Simulation summary

Q: What does r2SCAN+D3(BJ) give for the CaMg₂Cu₂ (001) surface (C2/m, No. 12) (10.0 Å film)?
A: The average DOS within approximately ±0.2 eV of the Fermi level is 0.426 states/eV per atom.

Task: estimate the optB88-vdW result for Ti incorporated on the Mn sublattice (TiMn) in MnNiF₆ (R3̄, No. 148) (1 in 4).
Answer: cell spin magnetic moment 17 μB and maximum local spin moment 2.718 μB

Task: estimate the DFT-r2SCAN result for Al5InGa2P2As6 (Cm).
Answer: In–neighbour distance averaged over the 4 closest atoms 2.555 Å and Al–neighbour distance averaged over the 4 closest atoms 2.439 Å

Task: estimate the DFT-HSE06 result for the LiSrZnF₆ (112̄0) surface (P312, No. 149) (10.3 Å film).
Answer: average DOS within approximately ±0.2 eV of the Fermi level 0.590 states/eV per atom

Q: What does OFR2 give for a neutral Ag vacancy defect (VAg) in CaAg₄P₂ (P4₂/mnm, No. 136) (28-atom cell)?
A: The average DOS within approximately ±0.4 eV of the Fermi level is 0.197 states/eV per atom.

Q: What does optB88-vdW give for TaPt₂S₃Se₃ (P3m1, No. 156)?
A: The average DOS within approximately ±0.4 eV of the Fermi level is 0.252 states/eV per atom.

Q: What does DFT-r2SCAN give for Sr incorporated on the Ba sublattice (SrBa) in Ba₂ThAg₂Se₅ (C2/m, No. 12) (1 in 6)?
A: The substitutional energy is 0.39 eV.

Q: What does PET-MAD-S 1.6 (machine-learned potential) give for TiNbAu (P4/nmm)?
A: The second-order elastic constant C44 is 52.26 GPa, the Poisson's ratio ν_H in the Hill approximation is 0.363, the polycrystalline P-wave velocity is 4.199 km s⁻¹, the polycrystalline shear wave velocity is 1.949 km s⁻¹ and the Debye temperature (elastic) is 252.7 K.

Q: What does LAK give for Au substituting for Ru in ScRuAl5 (P4/mmm) (1 in 4)?
A: The average DOS within approximately ±0.4 eV of the Fermi level is 0.298 states/eV per atom.

Q: What does DFT-HSE06 give for a neutral As-on-Ti antisite in Ti4As3 (I-43d) (28-atom cell, As-rich) (remark: doubtful: it includes the strain energy of another functional's geometry)?
A: The E_f is 0.76 eV.

Q: What does DFT-PBEsol give for Co substituting for Fe in cubic BaFeO3 (Pm-3m) (1 in 7)?
A: The substitutional energy is 1.26 eV.

Task: estimate the DFT-r2SCAN result for CsPtF₆ (R3̄m, No. 166).
Answer: ΔE_f -1.93 eV atom⁻¹

Task: estimate the DFT-r2SCAN result for neutral Al on the Ti site (AlTi) in TiW₂Al₅ (P4/mmm, No. 123) (32-atom cell).
Answer: average DOS within approximately ±0.4 eV of the Fermi level 0.520 states/eV per atom

Q: What does DFT-PBEsol give for Pb₅HgTe₆ (C2/m, No. 12) (remark: without LO-TO splitting)?
A: The maximum zone-center phonon frequency (no LO-TO splitting) is 110 cm^-1.

Q: What does DFT-r2SCAN give for B incorporated on the C sublattice (BC) in Zr₈C₃N₄O (R3̄m, No. 166) (1 in 6)?
A: The unit cell dimension a is 6.577 Å, the c-axis lattice parameter is 16.06 Å, the avg. dopant–NN distance (6 neighbors) is 2.330 Å and the ΔV_atom/V_atom is 0.699 %.

Task: estimate the PET-OMat-S (machine-learned potential) result for NbNi₂Al (P6₃/mmc, No. 194).
Answer: cell volume per atom 13.7 A^3/atom

Q: What does DFT (LDA) give for BaPdSiGe₂ (I4mm, No. 107) (remark: doubtful: it includes the strain energy of another functional's geometry)?
A: The ΔE_f is -0.61 eV atom⁻¹.

Q: What does r2SCAN+D3(BJ) give for Nb incorporated on the Hf sublattice (NbHf) (6-fold site) in Hf₂TaS₅Te (P3m1, No. 156) (1 in 8)?
A: The average DOS within approximately ±0.4 eV of the Fermi level is 0.396 states/eV per atom.

Task: estimate the DFT-PBEsol result for Li₂ScSbS₄ (P2/m, No. 10).
Answer: compression modulus 54 GPa

Q: What does GAM give for a neutral Ge vacancy defect (VGe) (site 5 of 5) in ordered Si₀.₅Ge₀.₃₁₂₅Sn₀.₁₈₇₅ (P3m1, No. 156) (64-atom cell) (remark: doubtful: the moment doesn't fit the electron count, so bands are partly filled on this k-mesh)?
A: The cell spin magnetic moment is 0.667 μB and the maximum local spin moment is 0.133 μB.

Task: estimate the DFT-r2SCAN result for Pd incorporated on the Ir sublattice (PdIr) (12-fold site) in Hf₃Ir₅B₂ (P4/mbm, No. 127) (10% Pd).
Answer: unit cell dimension a 9.198 Å, c-axis lattice parameter 3.413 Å, avg. dopant–NN distance (2 neighbors) 2.389 Å and ΔV_atom/V_atom 0.304 %

Q: What does DFT (LDA) give for neutral O in an interstitial position (Oᵢ) in Y₆RuI₁₀ (P1̄, No. 2) (34-atom cell)?
A: The cell spin magnetic moment is 0.008 μB and the maximum local spin moment is 0.270 μB.

Task: estimate the r2SCAN+rVV10 result for a (100)-oriented surface of iridium monosilicide (IrSi) (P2₁/c, No. 14) (8.4 Å film).
Answer: computed energy band gap 0.00 eV

Task: estimate the DFT-PBEsol result for a neutral Se vacancy in a sheet of Ta2MoS5Se (36-atom cell, from the pure elements).
Answer: E_f 2.12 eV